Computed values

| Compound | Symmetry | System | Method | Remark | Result |
|---|---|---|---|---|---|
| tetragonal Al2Mo5Ru | P-4m2 | +1.6% equibiaxial strain in (110), other strain components zero | PBE | doubtful | density of states within about 0.2 eV of the Fermi level 0.610 states/eV per atom |
| monoclinic GeSiTi2 | P2/m | -2.4% [100] uniaxial strain | PBE | - | density of states within about 0.2 eV of the Fermi level 0.569 states/eV per atom; energy relative to the unstrained cell 3.654 meV/atom; uniaxial stress, positive in tension -3.473 GPa |
| cuprostibite (Cu2Sb) | - | -0.5% [110] uniaxial strain | r²SCAN | - | density of states within about 0.2 eV of the Fermi level 0.272 states/eV per atom; energy relative to the unstrained cell 0.096 meV/atom; uniaxial stress, positive in tension -0.412 GPa |
| tetragonal GePdRu | P4/nmm | - | LDA | - | density of states within about 0.2 eV of the Fermi level 1.275 states/eV per atom |